{"compound": "CuYSe₂", "space_group": "P2₁/c", "method": "PET-OMat-S+D3(BJ) (machine-learned potential)", "formation energy from the elements [eV atom⁻¹]": -1.3}
{"compound": "GaIn₄Sb₅", "space_group": "I4̄m2", "method": "LDA", "formation energy from the elements [eV atom⁻¹]": -0.1}
{"compound": "GeSi₃O₈", "space_group": "C2", "system": "-0.8% biaxial strain in the (001) plane", "method": "revPBE", "theoretical minimum direct band gap [eV]": 5.039}
{"compound": "ScAlN2", "space_group": "R-3m", "method": "PET-OMat-S+D3(BJ) (machine-learned potential)", "formation energy from the elements [eV atom⁻¹]": -1.7}